With r2SCAN, we obtain for an O atom (bonded to 4 In; 3.52 Å from the defect) at an O vacancy holding two H (charge 0; as two H on metals; the missing O was bonded to 2 In and 2 Zn; nearest metals In at 1.9 Å, In at 2.2 Å, Zn at 2.3 Å, Zn at 2.3 Å and Ga at 3.4 Å) in low-density a-InGaZnO4 model with ρ = 5.24 g·cm⁻³ (remark: not checked against measurements; a learned potential made the glass; with the core hole its sign may differ) an O 1s binding energy shift in the initial-state approximation, relative to the O mean in the pristine film of -0.27 eV and an O 1s BE shift (initial state only, same atom, defective minus pristine) of 0.03 eV.